HfO2, recoiling O atom, monoclinic baddeleyite structure, axes a < b < c, β = 99°, bonded to 4 Hf, 192-atom cell at 0 K, kicked about 3° off [100], 61° from pointing at a bonded neighbour, on a line that passes 1.1 Å from the O atom 2.8 Å ahead, one trajectory after a recoil of 42.8 eV by r2SCAN molecular dynamics -> displacement of the primary knock-on atom from its lattice site at 27.44 fs 4.68 Å, displacement of the primary knock-on atom from its lattice site at 41.25 fs 5.31 Å, displacement of the primary knock-on atom from its lattice site at 62.71 fs 6.36 Å, displacement of the primary knock-on atom from its lattice site at 93.6 fs 6.38 Å, displacement of the primary knock-on atom from its lattice site at 140.85 fs 7.19 Å, displacement of the primary knock-on atom from its lattice site at 208.33 fs 7.27 Å
AlAs in F-43m, Al recoil, PKA bonded to 4 As, 144-atom supercell, T = 0 K, recoil about 3° off [-1-1-1] and 68° from the direction to a bonded neighbor, impact parameter 2.1 Å with the As atom 4.2 Å ahead, single trajectory at a PKA energy of 9.09 eV by r2SCAN molecular dynamics -> displacement of the primary knock-on atom from its lattice site at 36.08 fs 2.44 Å, displacement of the primary knock-on atom from its lattice site at 54.34 fs 3.20 Å, displacement of the primary knock-on atom from its lattice site at 83.95 fs 3.95 Å, displacement of the primary knock-on atom from its lattice site at 122.91 fs 4.75 Å, displacement of the primary knock-on atom from its lattice site at 181.35 fs 4.78 Å, displacement of the primary knock-on atom from its lattice site at 273.87 fs 5.13 Å
InGaAs2, recoiling As atom, CuAu-ordered zinc blende structure, bonded to 2 Ga and 2 In, 144-atom cell at 0 K, kicked about 3° off [1-11], 5° from pointing at a bonded neighbour, on a line that passes 0.2 Å from the Ga atom 2.5 Å ahead, one trajectory after a recoil of 9.95 eV by r2SCAN molecular dynamics -> displacement of the primary knock-on atom from its lattice site at 7.46 fs 0.37 Å, displacement of the primary knock-on atom from its lattice site at 9.8 fs 0.48 Å, displacement of the primary knock-on atom from its lattice site at 12.27 fs 0.59 Å, displacement of the primary knock-on atom from its lattice site at 18.07 fs 0.80 Å, displacement of the primary knock-on atom from its lattice site at 28.89 fs 0.93 Å, displacement of the primary knock-on atom from its lattice site at 39.48 fs 0.88 Å
BN in F-43m, B recoil, PKA coordinated by 4 N, 184-atom supercell, 0 K, recoil direction [-1 -0.72 0.65], 11° from the direction to a bonded neighbor, impact parameter 0.3 Å with the N atom 1.5 Å ahead, single trajectory, PKA energy 35.7 eV by r2SCAN molecular dynamics -> displacement of the primary knock-on atom from its lattice site at 2.23 fs 0.54 Å, displacement of the primary knock-on atom from its lattice site at 3.15 fs 0.72 Å, displacement of the primary knock-on atom from its lattice site at 4.73 fs 0.87 Å, displacement of the primary knock-on atom from its lattice site at 6.76 fs 0.90 Å, displacement of the primary knock-on atom from its lattice site at 10.13 fs 0.93 Å, displacement of the primary knock-on atom from its lattice site at 15.3 fs 0.98 Å
Si<sub>2</sub>N<sub>2</sub>O, Si recoil, sinoite structure, axes c < b < a, bonded to 3 N and 1 O, 200-atom cell at 0 K, recoil about 3° off the reverse of one of its bond directions (away from that neighbour), 68° from pointing at a bonded neighbour, 81° from c, passing 1.6 Å from the N atom 0.7 Å ahead, single trajectory at 42.8 eV by r2SCAN molecular dynamics -> displacement of the primary knock-on atom from its lattice site at 3.28 fs 0.55 Å, displacement of the primary knock-on atom from its lattice site at 5.29 fs 0.88 Å, displacement of the primary knock-on atom from its lattice site at 7.35 fs 1.21 Å, displacement of the primary knock-on atom from its lattice site at 10.92 fs 1.75 Å, displacement of the primary knock-on atom from its lattice site at 16.25 fs 2.50 Å, displacement of the primary knock-on atom from its lattice site at 24.68 fs 3.59 Å